compound & space group & system & theory & remark & result \\
\hline
S interstitial within a freestanding 2H-WS2 monolayer & - & - & r2SCAN+rVV10+SOC & the same atoms are lower as another defect; such values missed their lab check & transition level above valence band (0/-1) 1.89 eV; transition level below conduction band (0/-1) -0.18 eV; transition level relative to the vacuum level (0/-1) -3.83 eV; transition level above valence band (-1/-2) 2.13 eV; transition level below conduction band (-1/-2) -0.42 eV; transition level relative to the vacuum level (-1/-2) -3.59 eV \\
amorphous InGaZnO4 & - & In atom (bonded to 5 O; 3.94 Å from the defect) at an O vacancy holding one H (charge +1; as H on metal; the missing O was bonded to 2 In, 1 Ga and 1 Zn; nearest metals Ga at 2.0 Å, In at 2.3 Å, Zn at 2.3 Å, In at 2.4 Å and Zn at 3.3 Å) & DFT-r2SCAN & such values missed their lab check, which had only other elements; a learned potential made the glass & quadrupole coupling C_Q of ¹¹⁵In -220 MHz; field-gradient asymmetry η 0.86 \\
V_O near the a-SiO2/a-InGaZnO4 interface & - & 6.4 Å into the amorphous InGaZnO4 from interface 1, total charge 0, reaction: the O vacancy + H2 → 2 H on its cations & DFT-r2SCAN & one path at one site in one model; may include a change elsewhere in the stack; the reactants have a lower arrangement; not checked against measurements & energy of the initial state relative to the neutral site alone and H2 in the gas 1.33 eV \\
iPrOH adsorbed on hydroxylated wurtzite ZnO(10-10), with 3.0 terminal OH, 3.0 bridging OH and 3.0 H2O per nm² & - & adsorbed without dissociation, 0.75/nm² & HSE06-D3//r2SCAN+rVV10 & not checked against measurements & adsorption energy (negative if bound) -0.81 eV \\
NbNiAs & Pnma & r2SCAN structure, axes b < a < c & DFT-r2SCAN & - & ballistic conductance per area (across the (111) plane) 0.154 ×10¹⁵ S/m² \\
[Co(C6H4O2)(OH)(H2O)]- in aqueous media & - & tetrahedral, quartet, ligand bound by 2 phenolic O; ligand, in any protonation state: catecholate & B3LYP-D4/C-PCM with 12 explicit outer waters & - & mean bond length from Co to the ligand's phenolic O 1.998 Å; mean bond length from Co to hydroxide 1.931 Å; mean bond length from Co to water 2.037 Å; number of hydrogen bonds donated to the outer waters 3; number of hydrogen bonds accepted from the outer waters 6 \\
(3-dimethylaminopropyl)dimethylindium adsorbed on bare bixbyite In2O3(111) & - & coverage 0.56 per nm², intact & r2SCAN+rVV10 & partly dissociated, with a bond stretched by over 18%; electrons probably enter the slab's conduction band, so it's sensitive to the cell and method; a lower structure may have been missed & net Bader charge on the adsorbate 1.24 e; vacuum level shift on adsorption -1.65 eV \\
gaseous MoF5(NHtBu) & - & name: (tert-butylamido)pentafluoromolybdenum & PBE0-D3(BJ)//ωB97X-D3(BJ) & not checked against measurements; the ion is at best metastable & adiabatic ionization energy 9.36 eV \\
SiO2 & P3121 & α-quartz structure, in shear on (01-11) along [2-1-10], other stresses relaxed & DFT-r2SCAN & the indices depend on the axes' setting, which may be turned 180° about c from the usual one & volume change (at 21% shear strain) -3.4 %; volume change (at 24.5% shear strain) -4.7 %; volume change (at 28% shear strain) -6.0 %; volume change (at 29.8% shear strain) -6.9 %; volume change (at 31.5% shear strain) -7.8 %; volume change (at 35% shear strain) -9.2 % \\
MoO2F2* + Si(CH3)3* → MoO2F* + SiF(CH3)3* on Mo(110) & - & - & harmonic transition-state theory on optB88-vdW//rev-vdW-DF2 & the same calculation in rev-vdW-DF2 missed its lab check on barriers; only an estimate, as no saddle converged; further bonds break past the saddle & log10 of the backward rate constant in s⁻¹ (300 °C, per site at unit coverages) -0.2 \\
(001)-oriented polar orthorhombic Hf0.5Zr0.5O2 (space group Pca2_1) between short-circuited titanium-terminated TiN(111) electrodes & - & 8 cation planes thick, ordered alloy, rock-salt TiN strained to fit the film, abrupt single-domain model, polarization counted from cubic fluorite, with 1 O added for each outermost cation at its top interface, polarized toward the top interface & PBEsol with a finer k-mesh on r2SCAN+rVV10 geometries & not checked against measurements; the reference film became distorted at an interface; includes any change in the interface's reconstruction & energy change from the stoichiometric interface (relative to O2 at 0 K, uncorrected) -4.94 eV per O added \\
clean GaN(10-10) surface with an adsorbed Mo_4 cluster & - & - & r2SCAN+rVV10 & this method missed its lab check; reactions weren't searched for, so a lower one may exist & energy of a form that breaks surface bonds, relative to the lowest intact form -1.27 eV \\
H atom transfer from adsorbed NbH3 to the Si-terminated NbSi2(10-12) surface, leaving NbH2* & - & - & harmonic transition-state theory on rev-vdW-DF2 & this method missed its lab check on barriers; the surface itself rearranges; no saddle, and the path may rise further & log10 of the forward rate constant in s⁻¹ (200 °C) 12.1; log10 of the forward rate constant in s⁻¹ (300 °C) 12.3; log10 of the forward rate constant in s⁻¹ (400 °C) 12.4; log10 of the backward rate constant in s⁻¹ (300 °C, per site at unit coverages) 9.4 \\
AlN(10-10), with one OH on each top Al and one H on each top N, after adsorbing 6.5 HCl per nm² & - & 0.93 nm² slab cell & RPBE//r2SCAN+rVV10 & a rebuilt layer, which a real surface needn't reach; the starting surface has a lower form & shift of the vacuum level from the unmodified surface (against the potential deep in the slab) 0.70 eV \\
tetragonal (P42/nmc) ZrO2:Y,F with Y at a cation-site fraction of 3.12% and F at an anion-site fraction of 1.56% & - & σ = 0, single SQS configuration, Zr31YO63F & DFT-r2SCAN & not checked against measurements & mean optical permittivity 5.01 \\
cubic Al3Sc (scandium trialuminide) & Pm-3m, no. 221 & free-standing 1.68 nm diameter [111] nanowire, 92-atom Al69Sc23 repeat unit, axial transport at 300 K & RPBE on rescaled r2SCAN geometries & not checked against measurements; the k-mesh may miscount a channel & ballistic conductance 5.83 G₀; ballistic conductance per cross-sectional area 0.199 ×10¹⁵ S/m²; ratio to the bulk's ballistic conductance per area 0.372; ratio to the bulk's conductivity (at the same constant relaxation time) 0.0761 \\
wurtzite GaN with In replacing Ga at the 180° domain wall on (10-10) & - & IDB* zigzag inversion boundary, net charge 0 on the defect, defect density on the wall 1 per 99 Å², wall moving as a whole flat front & LDA on r2SCAN+rVV10 geometries & not checked against measurements & barrier for the wall to step through the defect (easier direction) 3.578 eV; barrier for the wall to step through the defect (harder direction) 3.659 eV; highest overall climb for the wall to pass the defect (easier direction) 3.677 eV; highest overall climb for the wall to pass the defect (harder direction) 3.684 eV; barrier for the same area of wall without the defect 3.459 eV \\
short-circuited Ru(0001)/Pca2_1-Hf0.5Zr0.5O2(111)/Ru(0001) heterostructure & - & 6 cation planes thick, ordered alloy, hcp Ru strained to fit the film, abrupt single-domain model, polarization counted from cubic fluorite, polarized from bottom to top, with one O vacancy just under cation plane 2 from the bottom (by its place in the cubic fluorite), on a site that is threefold in the bulk, one per 45 Å², neutral cell & r2SCAN+rVV10 & not checked against measurements; the defect is spread over several sites & distance from the emptied site to the nearest Zr (after relaxation) 2.40 Å; distance from the emptied site to the nearest O (after relaxation) 1.48 Å; distance from the emptied site to the nearest Hf (after relaxation) 2.09 Å \\
silicon (100) surface in the 2×1 reconstruction with one hydrogen atom at each end of every dimer & - & etch step (*Si)2SiH2 → the surface without it + SiH2(g) (SiH2 leaving; once the site has reacted with 1 H2), A_cell = 1.18 nm² & r2SCAN+rVV10 & this method missed its lab check on desorption & reaction energy (to the separated products) 4.89 eV \\
diamond-cubic Ge & Fd-3m & V on Ge's site, charge -1, 2 unpaired electrons & DFT-r2SCAN & - & on-site force constant of V (in any direction) 12.0 eV/Å² \\
corundum (aluminium oxide) & - & phosphorus interstitial, defects of charge +3 at 1×10²⁰ cm⁻³, no scattering by free electrons or holes, mean over crystal directions & PBEsol (partly with r2SCAN force constants) + T-matrix and Boltzmann transport & the same calculation in r2SCAN missed its lab check on dopants that give free carriers; the defect's scattering is probably a little low & lattice thermal conductivity at 200 K 42.0 W/(m K); lattice thermal conductivity at 400 K 19.3 W/(m K); lattice thermal conductivity at 600 K 13.4 W/(m K) \\
amorphous In-Ga oxide (In:Ga = 1:1) & - & In atom (neighbours O at 2.09, 2.10, 2.19 and 2.19 Å; H at 1.79 Å; nearest metal In at 3.25 Å; 1.79 Å from the defect) at an O vacancy holding one H (charge -1; as H on metal; the missing O was bonded to 3 In; nearest metals In at 1.7 Å, In at 1.9 Å, In at 2.4 Å, Ga at 3.4 Å and In at 3.4 Å) & LAK on r2SCAN geometries & such values missed their lab check, which had only other elements; a learned potential made the glass; metals trap two of the electrons, and in HSE06 such forms are almost never as stable as charge +1 & quadrupole coupling C_Q of ¹¹⁵In -267 MHz; field-gradient asymmetry η 0.45 \\
Sb/h-BN (one Sb atom, pristine unsupported monolayer) & - & - & RPBE on r2SCAN+rVV10 geometries & not checked against measurements; assumes that the spin changes freely & barrier to pass through the sheet from where it lands 9.20 eV \\
La-doped anatase TiO2 with 2 La substituting for Ti and 1 oxygen vacancy per 8 formula units & - & lowest-energy configuration in the search, zero-stress geometry, symmetry P1, a ≤ b along the parent anatase axes, single-domain crystal at constant strain, 0 K & r2SCAN+rVV10 with PBEsol's Born charges and ε∞ & this method missed its lab check; the anatase cell is probably only metastable; the anatase cell is partly reconstructed & lowest principal static permittivity 14.4; middle principal static permittivity 16.7; highest principal static permittivity 26.0 \\